Calculated properties

non-crystalline In–Ga–Zn oxide with [In]:[Ga]:[Zn] = 1:1:4, Zn atom (bonded to 4 O and 1 H; to 4 O without the defect; 1.79 Å from the defect) at an O vacancy with one H 4.2 Å away (charge -1; as H on metal; the missing O was bonded to 1 In and 3 Zn; the metals nearest to the vacant site are Ga at 1.5 Å, In at 1.8 Å, Zn at 2.5 Å, Zn at 2.6 Å and Zn at 3.3 Å) | r²SCAN (remark: not checked against measurements; a learned potential made the glass; metals trap two of the electrons, and in HSE06 such forms are almost never as stable as charge +1; without the cell's charged background, about 0.2 eV higher per unit of positive charge; with the core hole its sign may differ) | initial-state Zn 1s binding-energy shift (relative to its element's mean in the defect-free film): -0.04 eV | initial-state Zn 1s binding-energy shift (relative to the same atom without the defect): 0.23 eV
rutile TiO2, complex of a Ga-on-Ti substitution and H in an interstitial position (Ga_Ti–H_i), charge -1, spin 1/2, about C1 symmetry, nucleus: O with 3 Ti at 1.86 to 2.04 Å, 2.04 Å from the atom with the most spin | r²SCAN on HSE06 geometries (remark: in a test radical the isotropic part was over 25% off the all-electron value) | isotropic ¹⁷O hyperfine coupling a: 3.64 MHz | axial ¹⁷O hyperfine coupling b (A∥ = a + 2b): -1.97 MHz
β-Si3N4(0001) (NH2: 6.0 nm⁻², NH: 6.0 nm⁻²), band of the Si-Cl stretch of Cl bonded to Si (one mode per cell) at the reacting site after the step N-H* + SiMe3Cl → N-SiMe2Cl* + CH4, slab model with a cell area of 1.5 nm² | HSE06-D3(BJ) (remark: not checked against measurements; the product may have lower forms; less sure, as it couples to atoms that were held) | infrared intensity (per cell, field normal to the surface): 4.8 km/mol
bare Rh(111) substrate, ordered monolayer of the alcohol C8H18O (R-OH → RO* + ½ H2, R = octyl), molecules packed at 4.6 per nm², 2 to a cell | rev-vdW-DF2 (remark: this kind of calculation missed its lab check; such tilts were far too large) | mean tilt of the tails from the surface normal: 36.5 degrees
adsorbate-free Ru(0001), band of the rock of CH3 bonded to three Ru (2 modes per cell) at the reacting site before the step Me* → CH2* + H* (earlier: Me is adsorbed alone), slab model with a cell area of 1.0 nm² | r²SCAN+rVV10 (remark: such values missed their lab check in r2SCAN+rVV10) | harmonic wavenumber of the band's lowest mode: 452 cm-1 | harmonic wavenumber of the band's highest mode: 458 cm-1
hafnon (HfSiO4), Gd-on-Si substitution (GdSi) | HSE06 (remark: a charge may not be stable; the host's gap may be too narrow; not checked against measurements; 4f levels left out) | transition level above valence band (+1/0): 1.76 eV | transition level below conduction band (+1/0): 5.48 eV | transition level above valence band (0/-1): 1.92 eV | transition level below conduction band (0/-1): 5.33 eV
In-doped monoclinic HfO2 (P21/c) with In on 6.25% of cation sites and charge-compensating vacancies on 1.56% of O sites, epitaxially strained to the (001) plane of the polar phase at 0% biaxial strain, in its own lowest-energy orientation, single Hf30In2O63 SQS | HSE06 on r²SCAN+rVV10 geometries (remark: not checked against measurements) | energy relative to the polar Pca21 film: -56.0 meV per formula unit
ML MoS2:Cl (Cl in place of S, 1.4 per nm²), recoil ejection of MoCl from the surface, Mo at z_top − 1.77 Å (z_top = highest atom), MoCl kicked as one unit along the outward normal with its shared ligands, bonded to the surface via 5 Mo-S and 2 Cl-Mo, A = 1.40 nm², T = 0 K, 15.32 eV recoil, single trajectory | r²SCAN molecular dynamics | force pulling the MoCl back (at 119.5 fs): 1.75 eV/Å | force pulling the MoCl back (at 145.48 fs): 1.59 eV/Å | force pulling the MoCl back (at 170.59 fs): 1.20 eV/Å | force pulling the MoCl back (at 203.83 fs): 0.80 eV/Å | force pulling the MoCl back (at 242.3 fs): 0.62 eV/Å | force pulling the MoCl back (at 289.01 fs): 0.28 eV/Å
amorphous SiO2 with 4.1 OH per nm², Si atom (in C2H8NSi; bonded to 2 H and N, and to O of the surface) of the adsorbed product of the step O-SiH2(NEt2)* → O-SiH2(NHEt)* + CH2=CH2 (earlier: SiH2(NEt2)2 binds at O-H and loses NEt2 as HNEt2), coverage 0.69 per nm² | r²SCAN ΔSCF on r²SCAN+rVV10 geometries (remark: not checked against measurements; one small patch, and a learned potential made the glass; the surface is metastable, as it has a lower form; the product may have lower forms) | core-level Si 2p3/2 binding-energy shift (relative to Si bonded to 2 H and 2 N in gaseous SiH2(NEt2)2): 1.42 eV | initial-state part of the Si 2p3/2 shift (relative to Si bonded to 2 H and 2 N in gaseous SiH2(NEt2)2): 1.62 eV | final-state (screening) part of the Si 2p3/2 shift (relative to Si bonded to 2 H and 2 N in gaseous SiH2(NEt2)2): -0.20 eV
the transition state of the gas-phase protolysis Al(CH3CH(CH3)O)(CH3)(OH) + H2O → Al(CH3CH(CH3)O)(OH)2 + CH4, singlet path | ωB97X-D3(BJ) | magnitude of the imaginary frequency: 1257 cm-1 | Al-H distance (additional bond between the two reactants): 1.80 Å | Al-H Mayer bond order (additional bond between the two reactants): 0.14 | total Hirshfeld charge on the first reactant's atoms: -0.04 e
clean InAs (110), neutral P atom on As's site, 1.57 nm² simulation cell | r²SCAN+rVV10 | mean length of the P atom's bonds to the host (in the top atomic layer): 2.54 Å | mean length of the P atom's bonds to the host (in the second atomic layer): 2.57 Å | mean length of the P atom's bonds to the host (in the third atomic layer): 2.58 Å | mean length of the P atom's bonds to the host (in the fourth atomic layer): 2.56 Å | mean length of the P atom's bonds to the host (in the sixth atomic layer): 2.56 Å
cadmium telluride (CdTe), Re-on-Cd substitution (ReCd), total magnetization (μB): 1 for q = +2, 0 for q = +1 | HISS (remark: such values missed their lab check) | relaxation energy (charge +2, from the geometry of charge +1): 0.20 eV | Huang Rhys factor (charge +2, from the geometry of charge +1): 16 | effective phonon energy (charge +2, along the +2/+1 configuration coordinate): 12 meV | relaxation energy (charge +1, from the geometry of charge +2): 0.22 eV | Huang Rhys factor (charge +1, from the geometry of charge +2): 16 | effective phonon energy (charge +1, along the +2/+1 configuration coordinate): 13 meV
unmodified NiAl (110) surface, ordered monolayer of the alkyne C6H10 (R-C≡CH → RCC* + ½ H2, R = butyl) | BEEF-vdW on rev-vdW-DF2 geometries (remark: not checked against measurements; a small difference, which magnifies errors) | reaction energy per added molecule (on going from 3.46 to 4.33 per nm², negative if favourable): -1.5 eV
rock-salt MgO with 2 Sc in place of Mg and 2 N in place of O in a 16 f.u. cell, lowest arrangement found, stress-free, space group Fmmm | r²SCAN+rVV10 (remark: not checked against measurements) | mean bond length of Mg: 2.118 Å | shortest bond of Mg: 2.081 Å | effective coordination number of Mg: 6 | largest displacement of Mg from its ideal site: 0.03 Å | mean bond length of Sc: 2.139 Å | shortest bond of Sc: 2.084 Å
nickel silicide (Ni2Si) [Pnma], vanadium-on-Ni substitution, most stable of the symmetry-inequivalent sites | PBEsol on r²SCAN geometries | magnetic moment of V: 0.37 μB
bare Cu(111), surface Cu atom (bonded to H and 9 Cu, and to Si of the adsorbate; 0.1 Å above the adsorbate-free surface's top heavy atom) beside the adsorbed product of the step SiH3* → SiH2* + H* (earlier: SiH4 dissociates at its bond to H), coverage 1.14 per nm² | r²SCAN on r²SCAN+rVV10 geometries (remark: the product may have lower forms) | Bader charge of Cu (ground state): 0.05 e | Bader charge of Cu (with the core hole, counting its charge): 0.57 e